Calculations on a single Cu adatom on Co(0001) with Zr in a quarter of its top layer with RPBE (remark: not checked against measurements; the added element's arrangement is assumed) yield a surface migration energy by the hopping mechanism, easiest direction of 0.583 eV.
Calculations on the surface dissociation step CH$_{3}$CH$_{2}$CH$_{2}$CH* + * → CH$_{3}$CH$_{2}$CH$_{2}$C* + H* on Ni/Si-terminated NiSi(111) with r2SCAN+rVV10//rev-vdW-DF2 (remark: the same calculation in rev-vdW-DF2 missed its lab check) yield a barrier height from the adsorbed reactant to the transition state of 1.19 eV.
With r2SCAN molecular dynamics, we obtain for one impact of a neutral 50 eV Ar atom on rearranged form of amorphous SiO2 with F (incident along the normal, aimed at a point 0.1 Å from the middle of the widest gap between the top atoms, on a line that passes 1.84 Å from F 0.5 Å below the top and 1.56 Å from O 1.2 Å below the top, slab at 0 K, depths below the host's highest atom, negative above it) (remark: one trajectory, not a mean; a learned potential made the glass) a slab kinetic energy at 27.2 fs of 5.34 eV, a slab kinetic energy at 31.9 fs of 4.65 eV, a slab kinetic energy at 41.7 fs of 11.70 eV, a slab kinetic energy at 43.1 fs of 13.89 eV, a slab kinetic energy at 72.7 fs of 15.95 eV and a slab kinetic energy at 138.9 fs of 18.99 eV.
Calculations on the Si–N bond-breaking reaction between NH$_{3}$ and Si(OH)$_{3}$-N(SiH$_{3}$)$_{2}$ (silicon nitride in the cluster approximation) under aqueous conditions (3 additional explicit H₂O, etchant at 1 mol L⁻¹, associative reaction path) with B3LYP-D4/C-PCM (remark: this method missed its lab check; ωB97M-V's Si-N barriers are far below those from measured etch rates) yield a free energy rise between the two structures that determine the ωB97M-V barrier (25 °C) of 107.1 kJ mol⁻¹.